Task: estimate the GFN1-xTB (tight binding) result for Pd (palladium) (space group R-3m, rhombohedral).
Answer: E − E<sub>fcc</sub> 14.04 meV per atom

Q: What does SCAN+rVV10 give for GeSi<sub>2</sub> (space group P3m1, trigonal) (remark: doubtful: it includes the strain energy of another functional's geometry)?
A: The E<sub>form</sub> is 0.02 eV per atom.

Q: What does DFT-PBEsol give for chalcopyrite magnesium silicon arsenide (under an applied pressure of 1 GPa) (remark: without LO-TO splitting)?
A: The ω<sub>max</sub>(Γ) is 396 cm-1.

Task: estimate the PET-MAD-S 1.6 (machine-learned potential) result for W2ZnO4 (space group Fd-3m).
Answer: lowest optical phonon frequency at Γ (imaginary shown as negative) -510.6 cm-1

Q: What does DFT-PBEsol give for ZrGa2Si (space group P4/mmm)?
A: The basal-plane ρλ is 8.454 10⁻¹⁶ Ω m², the bulk resistivity × MFP, c direction is 11.08 10⁻¹⁶ Ω m², the ν (Hill average) is 0.346, the longitudinal acoustic velocity (polycrystalline average) is 4.926 km/s, the isotropic aggregate V<sub>S</sub> is 2.390 km/s and the Debye characteristic temperature from elastic data is 314.4 K.

Q: What does DFT-r2SCAN give for Rb<sub>2</sub>CaCl<sub>2</sub>I<sub>2</sub> (space group I4/mmm, tetragonal) (under biaxial strain of -1% in the (001) plane)?
A: The cell length a is 5.325 Å, the unit cell dimension c is 18.67 Å, the crystal density is 3.362 g/cm³, the ⟨d<sub>NN</sub>⟩ is 3.075 Å, the shortest Ca–neighbor distance in the first coordination shell is 2.662 Å and the first-shell Ca bond distance (max.) is 2.662 Å.

Q: What does DFT-HSE06 give for Sr<sub>2</sub>Sc<sub>2</sub>InGa (space group Imma, orthorhombic)?
A: The highest Gamma-point phonon wavenumber of the calculated cell is 240.3 cm-1 and the ΔH<sub>mix</sub> relative to SrScIn (P4/nmm) and SrScGa (P4/nmm) is 5.231 meV per atom.

Task: estimate the PET-OMAD-S (machine-learned potential) result for TiAgCu2 (space group Fm-3m).
Answer: K<sub>0</sub> 139 GPa

Q: What does DFT (LDA) give for HgInPSe (space group R3m, rhombohedral)?
A: The atomic volume is 26.1 Å³ per atom.

Task: estimate the SevenNet-l3i5 (machine-learned potential) result for LuAl (space group Pm-3m, cubic) (uniaxially strained by +1.6% along [001]).
Answer: atomic volume 21.8 Å³ per atom

Q: What does DFT-r2SCAN give for HfSnS<sub>2</sub>Te<sub>2</sub> (space group P3m1, trigonal) (remark: doubtful: it includes the strain energy of another functional's geometry)?
A: The E<sub>form</sub> is -0.80 eV per atom.

Task: estimate the CHGNet 0.3.0 (machine-learned potential) result for BeZnSe<sub>2</sub> (space group P-4m2, tetragonal) (uniaxially strained by -2% along [001]).
Answer: strain energy E<sub>s</sub> 1.267 meV per atom and applied uniaxial stress (σ > 0 for tension) -0.920 GPa

Q: What does DFT-r2SCAN give for AlLaSn (space group I4/mmm, tetragonal) (remark: doubtful)?
A: The ρ(300 K) is 63.5 μΩ-cm.

Q: What does HSE06+BSE give for CdAl2S4 (space group P-42m)?
A: The index of refraction at 589 nm (excitons included) is 2.407.

Task: estimate the HSE06@PBE result for NaTaN<sub>2</sub> (space group R-3m, rhombohedral).
Answer: computed smallest valence-to-conduction band gap at the same k-point 3.147 eV

Task: estimate the r²SCAN+SOC result for RuSi<sub>2</sub>Al<sub>6</sub> (space group P-62m, hexagonal).
Answer: computed energy gap 0.00 eV